Computed values

hexagonal MnCoGe (space group P63/mmc) / AM05 / net moment 1.09 μB/atom; vs experiment: saturation moment per atom = 0.92 μB (Ni2In type, approximate)
orthorhombic TiGe (space group Imm2), on the lattice of SnGe / TASK / net moment 0.75 μB/atom
manganese aluminum boride MAB phase, +2% biaxial strain in the (001) plane / HSEsol (remark: doubtful: the run may have ended in a false, metastable or unconverged electronic or spin state) / net moment 0.20 μB/atom
orthorhombic TiCu (space group Pmma) / v2-sregTM / net moment 0.17 μB/atom
trigonal LiFeF6 (space group P312) / DFT-PBEsol / net moment 0.38 μB/atom
cubic Pt7Ni (space group Fm-3m), -1% biaxial strain in the (001) plane / r2SCAN+rVV10 (remark: doubtful) / net moment 0.39 μB/atom
trigonal cobalt metaphosphate (CoP2O6) (space group P-31m), on the lattice of CoAs2O6 / DFT-r2SCAN / net moment 0.33 μB/atom
tetragonal Ti2CoGa3 (space group P4/mmm) / DFT-PBEsol / net moment 0.07 μB/atom
trigonal ZrNb2MoS8 (space group P3m1) / rVV10 (remark: doubtful: two programs disagree under rVV10) / net moment 0.09 μB/atom
orthorhombic Ta6Cr2MoCo3 (space group Immm) / AM05 / net moment 0.25 μB/atom
ErVO4 (space group I41/a) / MS1 / net moment 0.50 μB/atom
monoclinic BaGd2O3 (space group C2/m) / DFT-HSE06 / net moment 0.00 μB/atom
orthorhombic MnW3B8 (space group Fmmm) / HISS (remark: not the ground state) / net moment 0.39 μB/atom
Ni3Zn (space group Pm-3m), on the lattice of Ni3Al / DFT (LDA) / net moment 0.29 μB/atom
MnPd2In (space group Fm-3m) / r2SCAN+SOC / net moment 1.11 μB/atom
trigonal TiPtS3Se (space group P3m1) / rVV10 / net moment 0.06 μB/atom
hexagonal Ta2Ti3C2N3 (space group P-6m2) / PBEsol+SOC / net moment 0.05 μB/atom
cubic Mn2CoAl (space group F-43m), -0.5% uniaxial strain along [001] / WC / net moment 1.86 μB/atom; vs experiment: unstrained Mn2CoAl (inverse Heusler, F-43m): saturation moment per atom = 0.5 μB
trigonal TaWV2S8 (space group P3m1) / r2SCAN+rVV10 / net moment 0.21 μB/atom
cubic MnV2O4, on the lattice of ZnV2O4 / r2SCAN+rVV10 / net moment 1.29 μB/atom; vs experiment: unstrained MnV2O4 (spinel, Fd-3m): saturation moment per atom = 0.293 μB
CoSnF6 (space group R-3) / N12-SX / net moment 0.38 μB/atom
Ti3PtCo2 (space group P4/mmm) / DFT (LDA) / net moment 0.00 μB/atom
cubic VRuAuZn (space group F-43m) / HSEsol / net moment 0.50 μB/atom
tetragonal EuFeCoP2 (space group I-4m2) / DFT (LDA) / net moment 1.35 μB/atom
CaMnCr4Se8 (space group F-43m), -0.5% uniaxial strain along [111] / DFT (LDA) / net moment 1.21 μB/atom
orthorhombic TaRuNiCu (space group Pmmm), on the lattice of TaRuPtCu / r2SCAN+rVV10 / net moment 0.00 μB/atom
cubic Na2LiMoF6 (space group Fm-3m) / HISS / net moment 0.30 μB/atom
MnCo7 (space group Fm-3m) / DFT-r2SCAN / net moment 2.00 μB/atom
ZrVBr6 (space group P-31m), at 1.5 GPa / HISS / net moment 0.00 μB/atom
ZrV2S5Se (space group Cm) / r2SCAN+rVV10 / net moment 0.24 μB/atom
HfVS2Se2 (space group P2/m) / optB88-vdW+SOC / net moment 0.18 μB/atom
Co2CrSe4 (space group P-42m), on the lattice of Co2CrS4 / rVV10 / net moment 0.26 μB/atom